DFT results

HSE06+BSE predicts that triclinic CuWO4 [P-1] has an electron–hole binding energy of the lowest direct excitonic state of 2.339 eV.